Computed values

| crystal | symmetry | system | method | result |
|---|---|---|---|---|
| Al3 Ca2 N21 Zr16 | R3m, #160 | - | DFT (r2SCAN) | least plasma energy over polarisations 0.04 eV; ratio of the second-greatest to the greatest of the three principal plasma energies 1; share of sunlight that a flat surface absorbs 20 %; transmittance of daylight through a film 10 nm thick 81 %; plasmonic quality −ε1/ε2 at 800 nm 11.27; reflectance at 800 nm 96 % |
| LuS2 | P4/nmm | - | DFT (r2SCAN) | least plasma energy over polarisations 0.18 eV; ratio of the second-greatest to the greatest of the three principal plasma energies 1; share of sunlight that a flat surface absorbs 44 %; transmittance of daylight through a film 10 nm thick 86 %; plasmonic quality −ε1/ε2 at 633 nm 0.67; reflectance at 633 nm 62 % |
| Ba5 Bi6 O18 | C2/c, #15 | - | DFT (r2SCAN) | least plasma energy over polarisations 2.53 eV; ratio of the second-greatest to the greatest of the three principal plasma energies 0.97; share of sunlight that a flat surface absorbs 56 %; transmittance of daylight through a film 10 nm thick 87 %; plasmonic quality −ε1/ε2 at 633 nm 0.00; reflectance at 633 nm 2 % |
| Ru1 Si1 Sr4 | P4/nmm, #129 | wavelength: 633, thickness: 10 | DFT (PBEsol) | least plasma energy over polarisations 1.07 eV; ratio of the second-greatest to the greatest of the three principal plasma energies 1; reflectance at 633 nm 57 %; plasmonic quality −ε1/ε2 at 633 nm 0.66; lightness L* 78; redness a* 1 |